DFT results

At the r2SCAN meta-GGA level, the (112̄0)-oriented 180° wall in LiNbO₃ (R3c) (the Y wall, at +1% biaxial strain across the polar axis) shows a wall thickness 2ξ for a tanh profile of 2.6 Å.